cubic ScTiFeCo (F-43m, cubic) was studied in r²SCAN, where its λ at the reflectance dip equals 610 nm and its R_min at the reflectivity dip equals 51 %.